Calculated properties

crystal  space group  system  functional  remark  result  experiment
Mg₂Cd₂SnSiO₈  Imm2, orthorhombic  -  SevenNet-0 (machine-learned potential)  -  V/N 12 Å³/atom  -
In₂GaAs₃  P3m1, trigonal  Ge incorporated on the As sublattice (Ge_As) (site 4 of 6), 5.56% Ge  PBEsol  -  calculated gap between the highest occupied and lowest unoccupied levels 0.000 eV  -
TiNbSi4  F222  (110) surface, 8.3 Å film  r2SCAN  -  electronic density of states near the Fermi level (within about 0.2 eV) 0.475 states/eV per atom  -
Pd  Fm3̄m, cubic  -  PBE  -  orientation-averaged ρλ product 4.333 10⁻¹⁶ Ω m²; Poisson's ratio (Hill) 0.386; longitudinal wave speed c_L in a polycrystal 4.415 km/s; polycrystalline transverse sound velocity 1.901 km/s; elastic Debye temperature θ_D 257.7 K  Poisson's ratio = 0.39 (fcc, 298 K, annealed), longitudinal speed of sound = 4540 m/s (fcc, 293 K), transverse speed of sound = 1900 m/s (fcc), Debye temperature = 273 K
CdZnS₂(112̄0) slab  R3m, rhombohedral  6.0 Å film  LDA  doubtful: it includes the strain energy of another functional's geometry  γ_surf 0.6 J m-2  -
Sb  -  (0001)-oriented film, about 7 Å thick  PBEsol  -  a-axis length 4.311 angstrom; average nearest-neighbour interatomic distance 2.911 angstrom; vertical distance between the top and bottom atoms 5.219 angstrom  -
HfZrSe₄  P3̄m1, trigonal  -  rev-vdW-DF2  -  a-axis length 3.752 angstrom; cell length c 24.61 angstrom  -
WGeSi(100) slab  C2/m, monoclinic  8.3 Å film  PET-OMAD-S (machine-learned potential)  -  γ_surf 2.1 J m-2  -
hexagonal CdTe(101̄0) slab  -  4.0 Å film  r2SCAN  -  γ_surf 0.2 J m-2  -
TaNb  Pm3̄m, cubic  -  optB88-vdW  -  V/N 18 Å³/atom  -
Ga₂AlAs₃  P1, triclinic  neutral Ga vacancy (V_Ga) (site 4 of 4), 24-atom cell  PBE+D3  -  calculated largest gap near E_F 0.705 eV; calculated gap between the highest occupied and lowest unoccupied levels 0.000 eV  -
hcp Al  P6₃/mmc, hexagonal  -  r2SCAN  -  electronic density of states near the Fermi level (within about 0.4 eV) 0.376 states/eV per atom  -